We ran r²SCAN on the iridium cobalt silicide IrCoSi2 in #4 and found that its a is 4.560 Å, its unit-cell edge length b is 4.599 Å, its unit cell dimension c is 4.592 Å, its crystallographic density Dx is 10.60 g/cm3, its average distance from each atom to its closest neighbor is 2.351 Å and its cell angle beta (conventional cell) is 90.03 deg.
We ran PBEsol+DMFT on RhNiAs in F-43m and found that its long-time d-shell moment in the paramagnet (maximum over sites) is 0.078 μB, its largest instantaneous d-shell magnetic moment is 1.196 μB and its mass enhancement factor is 1.231.
When chalcopyrite BeSiAs2 in I-42d is calculated with PBEsol on HSE06 bands + SOC, the directionally averaged electron mobility at 300 K is 512.3 cm²/Vs, the electron mobility (⊥ c, 300 K) is 490.1 cm²/Vs, the mobility of electrons parallel to the c axis at T = 300 K is 556.7 cm²/Vs, the directionally averaged hole mobility at 300 K is 645.4 cm²/Vs, the basal-plane hole mobility at 300 K is 660.4 cm²/Vs and the hole mobility μh along [001] at 300 K is 615.4 cm²/Vs.
We ran PBEsol+DMFT on ZrVSn in P4/nmm (on the lattice of ZrTiSn) and found that its long-time d-shell moment in the paramagnet (maximum over sites) is 0.542 μB, its largest instantaneous d-shell magnetic moment is 2.064 μB and its mass enhancement factor is 1.442.
When the hafnium tin sulfide HfSnS4 in #164 (on the lattice of HfTiS4) is calculated with HSE06+D3(BJ), the computed VBM–CBM gap is 1.55 eV.
When the calcium osmium arsenide CaOs2As2 in #139 is calculated with PET-OMat-S (machine-learned potential), the lowest zone-centre optic mode frequency (negative when imaginary) is 90.80 cm⁻¹.
When the barium gallium aluminum selenide BaGaAlSe4 in #125 (+1.5% biaxial strain in the (001) plane, other dimensions held) is calculated with r2SCAN+D3(BJ)-ATM+SOC, the computed direct gap Eg,dir is 2.560 eV.
When In2AlGaS2Se2 in #6 is calculated with rev-vdW-DF2, the average volume per atom is 26.1 Å³/atom.